{"formula": "polar orthorhombic (Pca21) Hf0.5Zr0.5O2 with uncompensated vacancies on 3.12% of the O sites", "case": "(111) film at 0% biaxial strain, one quasi-random Hf16Zr16O62 cell, lowest unconstrained path found for polarization reversal in 32 formula units", "xc": "HSE06 on r2SCAN+rVV10 geometries", "remark": "not checked against measurements; a path that begins at a vacancy wasn't tried", "barrier height for polarization switching [meV per formula unit]": 63.7}